First-principles data

At the PBEsol level, Ga-site Ge (GeGa) in zinc-blende gallium nitride (space group F-43m) (1 out of 16) shows a lattice constant a of 4.513 Å, a mean distance from the doped site to its 4 nearest neighbours of 1.900 Å and a change in volume per atom of 1.004 %.

According to PBE, ZnCdTe2 (space group I-42d) has a lattice constant a of 6.413 Å, a lattice constant c of 12.71 Å, a density of 5.500 g/cm³, a mean distance to the nearest neighbour of 2.728 Å and a mean distance from Zn to its 4 nearest neighbours of 2.683 Å.